[GGA-PBEsol] GdAuCu4 (F-43m): volume = 14.5 Å³/atom
[GGA-PBEsol] ordered NbPdSi0.75Ge0.25 (Pm): volume = 15.0 Å³/atom
[rSCAN] Ga2B2As3Sb (P3m1): volume = 19.4 Å³/atom
[r²SCAN] MgSnO3 (Cmcm): volume = 10.8 Å³/atom